Q: What does r2SCAN give for interfacial B in the Cu(111)/Al2O3(0001) coincidence interface (alpha polymorph of Al2O3, Al-terminated) (substitution at the most compressed Cu site, coverage one solute per 0.72 nm², 13 and 4 surface cells matched, relative rotation 13.9°, Al2O3 strained -4.2% and -4.2%) (remark: not checked against measurements; an idealized interface, with no sites tried inside the Al2O3; the cell's two interfaces act on each other across the thin layer; an atom of the other material was displaced; the solute relaxes over 1 Å off that site)?
A: The segregation energy with respect to the interstitial solute in bulk Cu (negative if bound) is -4.97 eV.

Q: What does rev-vdW-DF2 give for the band of the C-O stretch of O bonded to C and W (one mode per cell) at the reacting site after the step Mo(CO)6 → Mo(CO)5* + CO* on adsorbate-free W(110) (simulation cell of 1.1 nm²) (remark: not checked against measurements; the product may have lower forms)?
A: The absolute IR intensity A per cell (E-field perpendicular to the surface) is 4.0 km/mol.

Q: What does harmonic transition-state theory on r2SCAN+rVV10//rev-vdW-DF2 give for the reaction N2H4* → NH2NH* + H* on Mo(110) precovered with 1.8 CH2CHCHCH2 per nm² (1.12 nm² cell) (remark: the same calculation in rev-vdW-DF2 missed its lab check on clean surfaces' barriers; the layer has a lower arrangement that the search missed)?
A: The log10 k_fwd (s⁻¹) at 200 °C is 9.8, the log10 k_fwd (s⁻¹) at 300 °C is 10.4, the log10 k_fwd (s⁻¹) at 400 °C is 10.8 and the log10 of the reverse reaction rate per site in s⁻¹ at unit coverages and 300 °C is -3.9.

Q: What does r2SCAN give for elemental ruthenium (space group Fm-3m) (under [221] uniaxial tensile stress)?
A: The minimum acoustic wave modulus ρv_min² (2.5% strain in tension) is 115.6 GPa.

Q: What does PBEsol give for vanadium on the In site in zincblende indium monoarsenide (space group F-43m) (uncharged, 2 unpaired e⁻) (remark: the host's gap nearly or wholly closes in this functional)?
A: The force constant k of the V–As stretch (4 nearest As atoms) is 5.9 eV/Å².

Q: What does HSE06 give for interstitial Si (Si_i) in ordered GeSe0.25S0.75 (space group P-1) (alloy with ordered site occupancies) (remark: a charge may not be stable; a lower state may be missing; a further charge may be stable; this method missed its lab check)?
A: The highest stable defect charge state is 4 e.

Task: estimate the r2SCAN result for Au on Al's site at the Al core of the 90° Shockley partial in AlSb (space group F-43m) (Burgers vector 1/6⟨112⟩, line along ⟨110⟩, glide plane (111), core structure: glide set, with the double-period reconstruction, one defect per 17.5 Å of line).
Answer: shortest interatomic distance from Au in the bulk crystal (charge state -2) 2.67 Å and q_Löwdin(Au), bulk, defect charge -2 0.51 e

Task: estimate the DD-r2SCAN result for a Bi–vacancy defect pair (Bi_Ge–Vac_Ge) in α-germanium (lowest-energy structure taken separately for each charge).
Answer: relaxation volume for q = -2, E_F at the VBM -3.2 Å^3, relaxation volume (charge state -2, electron reservoir at the CBM) -18.7 Å^3, minimum dE_f/dε over defect orientations for biaxial tensile strain in the (001) plane, q = -2, E_F at the VBM 2 meV/%, biaxial strain coefficient of the defect formation energy ((001) plane, tensile positive), highest value over all orientations, charge state -2, Fermi energy at the valence-band edge 28 meV/%, dE_f/dε for uniaxial stress ∥ [110] (ε > 0 in tension, q = -2, E_F = E_VBM, min. over orientations) -36 meV/% and max. dE_f/dε over orientations (uniaxial stress ∥ [110], tensile ε > 0, q = -2, E_F = E_VBM) 38 meV/%

Q: What does LAK with a full core hole on r2SCAN geometries give for an O atom (neighbours Zn at 1.88 Å (which has 4 O), Zn at 1.98 Å (4 O), Zn at 2.01 Å (4 O), In at 2.27 Å (5 O)) in amorphous oxide with a metal composition of In:Ga:Zn = 1:1:2 (quenched structure 7, no defects, broadening of 1 eV, energy axis shifted so the ZnO peak matches experiment) (remark: such values missed their lab check; a learned potential made the glass)?
A: The leading-edge position of the O K-edge XAS at σ_abs = 0.25 Mb is 531.50 eV, the E_centroid (O K-edge XAS, 528–548 eV) is 538.74 eV, the O K-edge NEXAFS peak position (1st of 5) is 533.1 eV, the O K-edge XAS peak position (peak 2 of 5) is 535.5 eV, the hν at O K-edge XAS peak 3 of 5 is 540.1 eV and the position of the 4th of 5 absorption peaks at the O K edge is 542.8 eV.

Q: What does HSE06 give for an O vacancy in the interfacial region of orthorhombic HfO2(100) on amorphous SiO2 (at a depth of 0.4 Å inside the orthorhombic HfO2, measured from interface 2, with 2 Hf nearest neighbours) (remark: one site in one model)?
A: The total spin magnetic moment (q = +2) is 0.00 μB and the shortest Hf-Hf distance across the vacancy in charge state +2 is 3.82 Å.

Task: estimate the finite-field PBEsol result for those unreacted O-H bonds that were held in place (5 per cell) around the step O-H* + Hf(OEt)4 → O-Hf(OEt)3* + EtOH on α-cristobalite SiO2(101) with 4.9 single silanols per nm² (1.6 nm² cell) (remark: not checked against measurements; the product may have lower forms; each bond is taken as a local mode).
Answer: summed IR stretch intensity (after the step, E ⊥ surface) 32 km/mol

Task: estimate the r2SCAN+rVV10 result for the band of the antisymmetric Al-C stretch of CH3 bonded to Al (one mode per cell) at the reacting site after the step O-SiMe3* + AlMe3 → O-AlMe2* + SiMe4 (earlier: SiMe3(NMe2) binds at O-H and loses NMe2 as HNMe2) on hydroxyl-covered (0001) face of alpha-Al2O3 with 15.3 bridged OH groups/nm² (simulation cell of 1.4 nm²) (remark: the product may have lower forms; less sure, as it couples to atoms that were held).
Answer: relative contribution of the named vibration to the band 55 %

Q: What does HSE06-D3(BJ)//r2SCAN+rVV10 give for the reaction CH3(g) + H* → CH4(g) (abstraction by a radical) at a surface Ge atom next to Ge on H:Si(001)-2×1 (simulation cell of area 2.36 nm²) (remark: its k-points omit Γ, so the gap may be too wide)?
A: The calculated thin-slab E_g including surface states prior to reaction is 2.42 eV, the ε_HOMO of the starting slab relative to the vacuum level is -5.62 eV, the pre-reaction slab LUMO (vs. vacuum) is -3.20 eV, the calculated band gap E_g of the thin slab with surface states at the transition-state geometry is 2.41 eV, the calculated post-reaction bandgap of the thin slab with surface states included and any volatile product desorbed is 1.38 eV and the slab HOMO energy vs. vacuum after reaction (any gas-phase product removed) is -5.30 eV.

Q: What does r2SCAN with semicore states give for a Ga atom (bonded to 4 O at 1.85 to 1.91 Å) in amorphous In-Ga oxide (In:Ga = 2:1) (defect-free, quenched sample 5) (remark: such values missed their lab check; a learned potential made the glass)?
A: The C_Q(⁷¹Ga) is -18.5 MHz.

Q: What does binary-encounter-Bethe (BEB) theory on G0W0 levels//ωB97X-D3(BJ) give for gaseous Mg(SH)2 (name: bis(sulfanyl)magnesium) (remark: not checked against measurements)?
A: The incident electron energy at maximum ionization cross section is 56 eV.

Task: estimate the HSE06 result for Zn on Si's site near the interface of amorphous SiO2 on amorphous InGaZnO4 (model 2) (d = 1.9 Å from interface 2 into a-SiO2, local coordination 4 × O) (remark: one site in one model).
Answer: total spin magnetic moment (q = 0) 0.00 μB, shortest bond distance from the Zn atom, to a neighbouring O, charge state 0 1.828 Å and IAO partial charge on Zn (charge state 0) 1.51 e